strained cells' levels (r²SCAN, without spin-orbit coupling) predicts that Ag2 Cd1 Sn1 Te4 (space group I-4) (temperature: 600, bands: hse06, carriers: electrons, doping: 19) has an electrons' deformation potential of 4.7 eV.
strained cells' levels (r²SCAN, without spin-orbit coupling) gives Ba2 Ga1 Te5 Y1 (space group Cmc2<sub>1</sub>) an electrons' deformation potential of 3.6 eV.
strained cells' levels (r²SCAN, without spin-orbit coupling) gives Ba1 Cu1 S3 Y1 (space group Cmcm) an electrons' deformation potential of 1.9 eV.
strained cells' levels (r²SCAN, without spin-orbit coupling) gives Cd2 Mg1 O3 (space group Cmc2<sub>1</sub>) an electrons' deformation potential of 1.2 eV.
strained cells' levels (r²SCAN, without spin-orbit coupling) gives scheelite CaWO<sub>4</sub> an electrons' deformation potential of 1.2 eV.
strained cells' levels (r²SCAN, without spin-orbit coupling) predicts that Al4 As1 Bi3 (space group P-43m) (temperature: 900, bands: hse06, carriers: electrons, doping: 19) has an electrons' deformation potential of 5.9 eV.
strained cells' levels (r²SCAN, without spin-orbit coupling) predicts that CaCu2O4 (space group I41/a) has an electrons' deformation potential of 1.4 eV.
strained cells' levels (r²SCAN, without spin-orbit coupling) gives Al1 In2 P3 (space group I-4m2) an electrons' deformation potential of 5.1 eV.
strained cells' levels (r²SCAN, without spin-orbit coupling) predicts that ilmenite-type ZnSnO3 (space group R-3) has an electrons' deformation potential of 6.5 eV.
strained cells' levels (r²SCAN, without spin-orbit coupling) predicts that La1 O4 V1 (space group P2<sub>1</sub>/c) (temperature: 900, bands: hse06, carriers: electrons, doping: 19) has an electrons' deformation potential of 1.0 eV.
strained cells' levels (r²SCAN, without spin-orbit coupling) gives rock-salt InN (space group Fm-3m) an electrons' deformation potential of 7.1 eV.
strained cells' levels (r²SCAN, without spin-orbit coupling) gives Ba1 In2 S2 Te2 (space group Cccm) an electrons' deformation potential of 1.5 eV.
strained cells' levels (r²SCAN, without spin-orbit coupling) predicts that Bi3 In1 Se6 (space group R3m) has an electrons' deformation potential of 2.9 eV.
strained cells' levels (r²SCAN, without spin-orbit coupling) predicts that Ga2 Ge1 Te1 (space group I-42d) has an electrons' deformation potential of 8.0 eV.
strained cells' levels (r²SCAN, without spin-orbit coupling) predicts that Cd2ZnS3 (space group Cmc21) (temperature: 600, bands: hse06, carriers: electrons, doping: 19) has an electrons' deformation potential of 4.9 eV.
strained cells' levels (r²SCAN, without spin-orbit coupling) gives Ca2 P2 Se6 (space group P2<sub>1</sub>/c) (temperature: 300, bands: hse06, carriers: electrons, doping: 19) an electrons' deformation potential of 0.8 eV.
strained cells' levels (r²SCAN, without spin-orbit coupling) predicts that Ag1 Te2 Tl3 (space group P2<sub>1</sub>/c) has an electrons' deformation potential of 1.4 eV.
strained cells' levels (r²SCAN, without spin-orbit coupling) predicts that Cd1 Mg1 P4 Sn2 (space group I-4) has an electrons' deformation potential of 5.2 eV.
strained cells' levels (r²SCAN, without spin-orbit coupling) gives Li2 Se3 Sn2 (space group R-3m) (temperature: 600, bands: hse06, carriers: electrons, doping: 19) an electrons' deformation potential of 3.7 eV.
strained cells' levels (r²SCAN, without spin-orbit coupling) predicts that Ag1 Al1 Ge1 Te4 (space group I-4) has an electrons' deformation potential of 0.5 eV.
strained cells' levels (r²SCAN, without spin-orbit coupling) gives In1 Mg2 N4 Sb1 (space group Pc) (temperature: 900, bands: hse06, carriers: electrons, doping: 19) an electrons' deformation potential of 2.0 eV.
strained cells' levels (r²SCAN, without spin-orbit coupling) predicts that Ga1 La1 Se2 (space group Pm) has an electrons' deformation potential of 2.2 eV.
strained cells' levels (r²SCAN, without spin-orbit coupling) predicts that CuHg2AlTe4 (space group I-4) (temperature: 600, bands: hse06, carriers: electrons, doping: 19) has an electrons' deformation potential of 6.2 eV.
strained cells' levels (r²SCAN, without spin-orbit coupling) gives CuAlTe2 (space group I-42d) an electrons' deformation potential of 3.4 eV.
strained cells' levels (r²SCAN, without spin-orbit coupling) predicts that Hg2 S3 Zn1 (space group Cmc2<sub>1</sub>) has an electrons' deformation potential of 5.0 eV.
strained cells' levels (r²SCAN, without spin-orbit coupling) gives sulvanite-type Cu<sub>3</sub>VTe<sub>4</sub> (space group P-43m) an electrons' deformation potential of 1.2 eV.
strained cells' levels (r²SCAN, without spin-orbit coupling) gives Cu1 Na1 Se2 (space group P2<sub>1</sub>/c) (temperature: 600, bands: hse06, carriers: electrons, doping: 19) an electrons' deformation potential of 1.3 eV.
strained cells' levels (r²SCAN, without spin-orbit coupling) gives Ag2HgGeTe3S (space group Cm) an electrons' deformation potential of 4.3 eV.
strained cells' levels (r²SCAN, without spin-orbit coupling) gives zinc-blende CdS an electrons' deformation potential of 4.0 eV.
strained cells' levels (r²SCAN, without spin-orbit coupling) predicts that Hg2 S1 Te3 Zn2 (space group C2) has an electrons' deformation potential of 5.8 eV.
strained cells' levels (r²SCAN, without spin-orbit coupling) predicts that B2 Cs1 H8 K1 (space group R-3m) has an electrons' deformation potential of 0.9 eV.
strained cells' levels (r²SCAN, without spin-orbit coupling) gives Ga2 S1 Si1 (space group I-42d) an electrons' deformation potential of 2.8 eV.